Calculated properties

a-In–Ga–Zn–O with cation ratio In:Ga:Zn = 3:1:1, O atom (bonded to 3 In; 3.24 Å from the defect) at interstitial H (charge +1; as a hydroxyl; nearest metals Ga at 2.6 Å, In at 2.6 Å, In at 2.6 Å, In at 3.0 Å and Zn at 3.2 Å) by r²SCAN (remark: not checked against measurements; a learned potential made the glass; without the cell's charged background, about 0.2 eV higher per unit of positive charge; with the core hole its sign may differ) => initial-state chemical shift of the O 1s binding energy from its mean in the defect-free film -0.37 eV, initial-state contribution to the O 1s binding energy shift, referenced to the same atom with no defect present 0.08 eV
low-density a-InGaZnO4 (ρ = 5.24 g/cm³), O atom (bonded to 1 In and 2 Ga; 3.67 Å from the defect) at an O vacancy holding two H (charge 0; as two H on metals; the missing O was bonded to 2 In and 1 Ga; nearest metals Ga at 1.8 Å, In at 2.3 Å, In at 2.4 Å, Ga at 3.2 Å and Ga at 3.4 Å) by r²SCAN (remark: not checked against measurements; a learned potential made the glass; with the core hole its sign may differ) => initial-state chemical shift of the O 1s binding energy from its mean in the defect-free film 0.31 eV, initial-state contribution to the O 1s binding energy shift, referenced to the same atom with no defect present -0.01 eV
a-In–Ga–Zn–O with cation ratio In:Ga:Zn = 1:1:2, O atom (bonded to 2 In and 1 Zn; 3.18 Å from the defect) at interstitial H (charge -1; as a hydroxyl; nearest metals Zn at 2.4 Å, Zn at 2.4 Å, Zn at 2.5 Å, Ga at 2.8 Å and In at 3.0 Å) by r²SCAN (remark: not checked against measurements; a learned potential made the glass; it may ionize in a larger cell; metals trap two of the electrons, and in HSE06 such forms are almost never as stable as charge +1; without the cell's charged background, about 0.2 eV higher per unit of positive charge; with the core hole its sign may differ) => initial-state chemical shift of the O 1s binding energy from its mean in the defect-free film -0.65 eV, initial-state contribution to the O 1s binding energy shift, referenced to the same atom with no defect present -0.03 eV
amorphous Ga-Zn mixed oxide with a molar Ga-to-Zn ratio of 1:5, O atom (bonded to 3 Zn; to 4 Zn without the defect; 4.00 Å from the defect) at an O vacancy (charge 0; the missing O was bonded to 4 Zn; nearest metals Zn at 1.5 Å, Zn at 1.6 Å, Zn at 2.3 Å, Zn at 2.4 Å and Zn at 3.6 Å) by r²SCAN (remark: not checked against measurements; a learned potential made the glass; with the core hole its sign may differ) => initial-state chemical shift of the O 1s binding energy from its mean in the defect-free film -0.55 eV, initial-state contribution to the O 1s binding energy shift, referenced to the same atom with no defect present -0.34 eV
amorphous Ga-Zn mixed oxide with a molar Ga-to-Zn ratio of 2:1, O atom (bonded to 1 Ga and 2 Zn; 3.65 Å from the defect) at interstitial H (charge -1; as a hydroxyl; nearest metals Ga at 2.4 Å, Ga at 2.4 Å, Ga at 2.5 Å, Ga at 2.5 Å and Ga at 2.6 Å) by r²SCAN (remark: not checked against measurements; a learned potential made the glass; metals trap two of the electrons, and in HSE06 such forms are almost never as stable as charge +1; without the cell's charged background, about 0.2 eV higher per unit of positive charge; with the core hole its sign may differ) => initial-state chemical shift of the O 1s binding energy from its mean in the defect-free film -0.69 eV, initial-state contribution to the O 1s binding energy shift, referenced to the same atom with no defect present 0.00 eV
a-In–Ga–Zn–O with cation ratio In:Ga:Zn = 1:2:1, O atom (bonded to 3 In and 1 Ga; 3.17 Å from the defect) at interstitial H (charge -1; as H on metal; nearest metals Zn at 1.7 Å, In at 2.0 Å, In at 2.6 Å, Zn at 3.0 Å and Ga at 3.1 Å) by r²SCAN (remark: not checked against measurements; a learned potential made the glass; usually not the lowest form at this charge; without the cell's charged background, about 0.2 eV higher per unit of positive charge; with the core hole its sign may differ) => initial-state chemical shift of the O 1s binding energy from its mean in the defect-free film 0.65 eV, initial-state contribution to the O 1s binding energy shift, referenced to the same atom with no defect present -0.11 eV
amorphous In-Ga-Zn oxide (In:Ga:Zn = 3:1:2), O atom (bonded to 2 In and 1 Ga; 3.57 Å from the defect) at interstitial H (charge -1; as H on metal; nearest metals In at 1.7 Å, In at 3.1 Å, In at 3.3 Å, Ga at 3.6 Å and Zn at 3.7 Å) by r²SCAN (remark: not checked against measurements; a learned potential made the glass; usually not the lowest form at this charge; without the cell's charged background, about 0.2 eV higher per unit of positive charge; with the core hole its sign may differ) => initial-state chemical shift of the O 1s binding energy from its mean in the defect-free film -0.16 eV, initial-state contribution to the O 1s binding energy shift, referenced to the same atom with no defect present -0.01 eV
a-In–Ga–Zn–O with cation ratio In:Ga:Zn = 2:1:3, O atom (bonded to 1 In and 3 Zn; 3.59 Å from the defect) at an O vacancy (charge +2; the missing O was bonded to 1 In, 1 Ga and 2 Zn; nearest metals Zn at 2.1 Å, Zn at 2.2 Å, In at 2.4 Å, Ga at 2.5 Å and In at 3.0 Å) by r²SCAN (remark: not checked against measurements; a learned potential made the glass; without the cell's charged background, about 0.2 eV higher per unit of positive charge; with the core hole its sign may differ) => initial-state chemical shift of the O 1s binding energy from its mean in the defect-free film 0.17 eV, initial-state contribution to the O 1s binding energy shift, referenced to the same atom with no defect present 0.03 eV
a-In–Ga–Zn–O with cation ratio In:Ga:Zn = 4:2:3, O atom (bonded to 1 Ga and 2 Zn; 2.71 Å from the defect) at an O vacancy holding one H (charge -1; as H on metal; the missing O was bonded to 2 In and 1 Zn; nearest metals In at 1.7 Å, In at 2.1 Å, Zn at 2.1 Å, In at 3.4 Å and In at 3.5 Å) by r²SCAN (remark: not checked against measurements; a learned potential made the glass; metals trap two of the electrons, and in HSE06 such forms are almost never as stable as charge +1; without the cell's charged background, about 0.2 eV higher per unit of positive charge; with the core hole its sign may differ) => initial-state chemical shift of the O 1s binding energy from its mean in the defect-free film -0.42 eV, initial-state contribution to the O 1s binding energy shift, referenced to the same atom with no defect present -0.01 eV
amorphous In-Zn oxide (In:Zn = 1:2), O atom (bonded to 2 In and 2 Zn; 3.58 Å from the defect) at an O vacancy holding one H (charge -1; as H on metal; the missing O was bonded to 1 In and 2 Zn; nearest metals Zn at 1.8 Å, Zn at 2.0 Å, In at 2.2 Å, In at 3.2 Å and Zn at 3.3 Å) by r²SCAN (remark: not checked against measurements; a learned potential made the glass; it may ionize in a larger cell; metals trap two of the electrons, and in HSE06 such forms are almost never as stable as charge +1; without the cell's charged background, about 0.2 eV higher per unit of positive charge; with the core hole its sign may differ) => initial-state chemical shift of the O 1s binding energy from its mean in the defect-free film -0.14 eV, initial-state contribution to the O 1s binding energy shift, referenced to the same atom with no defect present -0.45 eV
a-In–Ga–Zn–O with cation ratio In:Ga:Zn = 2:1:2, O atom (neighbours In at 2.05 Å (which has 5 O), In at 2.08 Å (5 O), In at 2.15 Å (6 O)), defect-free, quenched sample 3 by r²SCAN (remark: not checked against measurements; a learned potential made the glass) => initial-state chemical shift of the O 1s binding energy from its mean in the defect-free film -0.15 eV
a-In–Ga–Zn–O with cation ratio In:Ga:Zn = 2:1:1, O atom (bonded to 2 In, 1 Ga and 1 Zn; 3.30 Å from the defect) at an O vacancy (charge 0; the missing O was bonded to 2 Ga and 1 Zn; nearest metals Zn at 1.5 Å, Ga at 1.6 Å, Ga at 2.3 Å, Ga at 2.5 Å and Ga at 3.4 Å) by r²SCAN (remark: not checked against measurements; a learned potential made the glass; with the core hole its sign may differ) => initial-state chemical shift of the O 1s binding energy from its mean in the defect-free film 0.22 eV, initial-state contribution to the O 1s binding energy shift, referenced to the same atom with no defect present 0.10 eV